DFT results

When BaNi2Si [No. 194] is calculated with DFT (PBEsol), the bulk modulus is 80 GPa.
We ran DFT (PBEsol) on In3Ga2P4Sb [No. 160] and found that its bulk modulus is 64 GPa.
When cadmium cyanamide [No. 12] is calculated with DFT (PBEsol), the bulk modulus is 98 GPa.
When SrAgAuSnS4 [No. 5] is calculated with r2SCAN meta-GGA, the bulk modulus is 33 GPa.
We ran r2SCAN meta-GGA on Y2Ag2S2TeSe [No. 1] and found that its bulk modulus is 62 GPa.
When NaCrSe2 [No. 160] is calculated with SevenNet-0 (machine-learned potential), the bulk modulus is 47 GPa.
When In2Ga5P3Sb4 [R3m] is calculated with PET-MAD-S 1.6 (machine-learned potential), the bulk modulus is 57 GPa.
When NiAg2Al4 [No. 107] is calculated with EAM (force field) (remark: doubtful: the cell is unstable against strain in DFT), the bulk modulus is 98 GPa.
We ran MACE-MPA-0 (machine-learned potential) on Mn4Ga4AlIn3 [No. 44] (remark: not the ground state) and found that its bulk modulus is 71 GPa.
We ran DFT (PBEsol) on Nb5Co4Ru2Pt [No. 44] and found that its bulk modulus is 242 GPa.
We ran DFT (PBEsol) on LaIn6 [P4/nbm] and found that its bulk modulus is 52 GPa.
We ran MACE-MPA-0 (machine-learned potential) on Mg2InSbO6 [R3] and found that its bulk modulus is 156 GPa.
We ran DFT (PBEsol) on BaPt4B4 [No. 87] and found that its bulk modulus is 186 GPa.
When Ta4GaC3 [No. 194] is calculated with PET-MAD-S 1.6 (machine-learned potential), the bulk modulus is 198 GPa.
When Sc4Au3Ge [No. 166] is calculated with DFT (PBEsol), the bulk modulus is 108 GPa.
When V3WAl2C2 [P3m1] is calculated with DFT (PBEsol), the bulk modulus is 193 GPa.